Relaxed structures from a DFT study of HBr adsorbed on Ge(111), with one H on each top Ge atom

They can include metastable forms and reference structures, such as a clean host or a free molecule. Learned potentials proposed many of the starting structures, and made any amorphous part.

A slab (BrGe54H19), relaxed in r2SCAN+rVV10 with the first 27 atoms held:
74
Lattice="11.9997 0 0 -5.9999 10.3921 0 0 0 27" pbc="T T F"
H 0 0 5
H 4 0 5
H 8 0 5
H -2 3.464 5
H 2 3.464 5
H 6 3.464 5
H -4 6.928 5
H 0 6.928 5
H 4 6.928 5
Ge 0 0 6.541
Ge 4 0 6.541
Ge 8 0 6.541
Ge -2 3.464 6.541
Ge 2 3.464 6.541
Ge 6 3.464 6.541
Ge -4 6.928 6.541
Ge 0 6.928 6.541
Ge 4 6.928 6.541
Ge 0 2.309 7.358
Ge 4 2.309 7.358
Ge 8 2.309 7.358
Ge -2 5.773 7.358
Ge 2 5.773 7.358
Ge 6 5.773 7.358
Ge -4 9.237 7.358
Ge 0 9.237 7.358
Ge 4 9.237 7.358
Ge 0.004 2.308 9.793
Ge 4 2.309 9.793
Ge 8.002 2.309 9.794
Ge -1.997 5.772 9.794
Ge 2.002 5.772 9.795
Ge 6.002 5.772 9.794
Ge -3.998 9.236 9.793
Ge 0.003 9.234 9.795
Ge 4.002 9.234 9.795
Ge 2.004 1.152 10.613
Ge 6.002 1.153 10.606
Ge 10.005 1.152 10.606
Ge 0.004 4.616 10.611
Ge 4.004 4.616 10.611
Ge 8.004 4.617 10.611
Ge -1.997 8.08 10.61
Ge 2.004 8.079 10.62
Ge 6.005 8.08 10.61
Ge 5.995 1.157 13.045
Ge 10.016 1.157 13.045
Ge -1.994 8.078 13.048
Ge 6.006 8.078 13.048
Ge 2.005 1.153 13.054
Ge 0.006 4.616 13.05
Ge 4.004 4.616 13.05
Ge 8.005 4.616 13.051
Ge 2.006 8.068 13.065
Ge 8.006 0.003 13.801
Ge -1.993 3.462 13.834
Ge 2.007 3.461 13.837
Ge 6.006 3.462 13.834
Ge -3.993 6.925 13.833
Ge -0.001 6.92 13.841
Ge 4.015 6.92 13.841
Ge -5.992 10.384 13.835
Ge -1.995 10.384 13.835
H 8.009 0.039 15.354
H -1.99 3.455 15.375
H 2.009 3.462 15.378
H 6.008 3.455 15.375
H -3.991 6.925 15.375
H -0.012 6.914 15.38
H 4.031 6.913 15.38
H -1.985 10.384 15.376
H 6.003 10.384 15.376
H 2.012 9.146 16.573
Br 2.012 8.208 17.655

A slab (BrGe54H19), relaxed in r2SCAN+rVV10 with the first 27 atoms held:
74
Lattice="11.9997 0 0 -5.9999 10.3921 0 0 0 27" pbc="T T F"
H 0 0 5
H 4 0 5
H 8 0 5
H -2 3.464 5
H 2 3.464 5
H 6 3.464 5
H -4 6.928 5
H 0 6.928 5
H 4 6.928 5
Ge 0 0 6.541
Ge 4 0 6.541
Ge 8 0 6.541
Ge -2 3.464 6.541
Ge 2 3.464 6.541
Ge 6 3.464 6.541
Ge -4 6.928 6.541
Ge 0 6.928 6.541
Ge 4 6.928 6.541
Ge 0 2.309 7.358
Ge 4 2.309 7.358
Ge 8 2.309 7.358
Ge -2 5.773 7.358
Ge 2 5.773 7.358
Ge 6 5.773 7.358
Ge -4 9.237 7.358
Ge 0 9.237 7.358
Ge 4 9.237 7.358
Ge 0.001 2.307 9.795
Ge 4.002 2.306 9.795
Ge 8.003 2.307 9.795
Ge -1.998 5.772 9.794
Ge 2.001 5.772 9.795
Ge 6.004 5.772 9.791
Ge -3.997 9.235 9.794
Ge 0.002 9.236 9.794
Ge 4.002 9.237 9.795
Ge 2.003 1.151 10.612
Ge 6.004 1.152 10.612
Ge 10.004 1.152 10.616
Ge 0.002 4.616 10.612
Ge 4.005 4.617 10.603
Ge 8.003 4.616 10.608
Ge -1.996 8.081 10.613
Ge 2.004 8.081 10.612
Ge 6.003 8.08 10.608
Ge 4.018 4.622 13.041
Ge 8.006 4.617 13.046
Ge 6.007 8.079 13.046
Ge 2.003 1.141 13.054
Ge 6.007 1.15 13.052
Ge 10.007 1.152 13.058
Ge -0.005 4.619 13.054
Ge -1.995 8.079 13.054
Ge 2.005 8.08 13.052
Ge 2.013 3.464 13.797
Ge 6.011 3.459 13.832
Ge 10 3.46 13.841
Ge -3.995 6.923 13.833
Ge 0.007 6.926 13.838
Ge 4.008 6.927 13.832
Ge -1.991 10.387 13.838
Ge 2.008 10.388 13.838
Ge 6.004 10.381 13.84
H 2.046 3.48 15.351
H 6.007 3.464 15.374
H 9.992 3.472 15.379
H -3.995 6.92 15.375
H 0.01 6.922 15.379
H 4.013 6.918 15.373
H -1.991 10.389 15.38
H 2.007 10.385 15.379
H 6.012 10.364 15.379
H 0.969 2.838 16.556
Br 0.133 2.356 17.616

A slab (BrGe54H19), relaxed in r2SCAN+rVV10 with the first 27 atoms held:
74
Lattice="11.9997 0 0 -5.9999 10.3921 0 0 0 27" pbc="T T F"
H 0 0 5
H 4 0 5
H 8 0 5
H -2 3.464 5
H 2 3.464 5
H 6 3.464 5
H -4 6.928 5
H 0 6.928 5
H 4 6.928 5
Ge 0 0 6.541
Ge 4 0 6.541
Ge 8 0 6.541
Ge -2 3.464 6.541
Ge 2 3.464 6.541
Ge 6 3.464 6.541
Ge -4 6.928 6.541
Ge 0 6.928 6.541
Ge 4 6.928 6.541
Ge 0 2.309 7.358
Ge 4 2.309 7.358
Ge 8 2.309 7.358
Ge -2 5.773 7.358
Ge 2 5.773 7.358
Ge 6 5.773 7.358
Ge -4 9.237 7.358
Ge 0 9.237 7.358
Ge 4 9.237 7.358
Ge 0.003 2.305 9.793
Ge 4.002 2.307 9.793
Ge 8.002 2.308 9.794
Ge -1.999 5.771 9.794
Ge 2.003 5.773 9.795
Ge 6.002 5.772 9.794
Ge -4 9.237 9.793
Ge 0.004 9.236 9.795
Ge 4.001 9.235 9.796
Ge 2.004 1.152 10.613
Ge 6.003 1.153 10.61
Ge 10.004 1.152 10.611
Ge 0.004 4.614 10.606
Ge 4.004 4.615 10.609
Ge 8.003 4.616 10.611
Ge -1.997 8.081 10.606
Ge 2.004 8.08 10.62
Ge 6.003 8.08 10.611
Ge 6.006 1.152 13.048
Ge 0.006 4.604 13.044
Ge 4.007 4.615 13.047
Ge -2.005 8.086 13.045
Ge 2.004 1.151 13.054
Ge 10.005 1.15 13.05
Ge 8.005 4.615 13.051
Ge 2.015 8.084 13.066
Ge 6.005 8.08 13.05
Ge 4.009 -0.001 13.835
Ge 8.006 0.005 13.841
Ge -1.995 3.458 13.834
Ge 2.01 3.461 13.835
Ge 6.006 3.459 13.833
Ge -3.995 6.923 13.834
Ge 0 6.92 13.8
Ge 4.015 6.918 13.842
Ge -5.995 10.387 13.837
H 8.006 0.019 15.38
H -1.987 3.461 15.375
H 2.008 3.466 15.376
H 6.007 3.458 15.375
H -3.988 6.925 15.375
H -0.033 6.897 15.354
H 4.028 6.907 15.38
H -5.994 10.385 15.378
H -1.986 10.382 15.376
H 1.082 7.545 16.562
Br 1.894 8.018 17.642
